When Sr5SnGe2 (space group I4/mcm, No. 140) is calculated with r²SCAN, the shear modulus μ is 24.5 GPa, the modulus of elasticity is 58.8 GPa, the ν is 0.20, the volumetric mass density is 4.23 g/cc, the hydrostatic bulk modulus is 32.4 GPa and the A_U is 0.28.

When La3Pd6Sn5 (space group Pmmn, No. 59) is calculated with r²SCAN, the number of electrons in occupied 5d states per La atom is 2.1, the band center ε_5d − E_F of occupied La states is -2.43 eV, the number of electrons in occupied 4f states per La atom is 0.2, the band center ε_4f − E_F of occupied La states is -1.86 eV, the number of electrons in occupied 4d states per Pd atom is 9.3 and the band center ε_4d − E_F of occupied Pd states is -3.09 eV.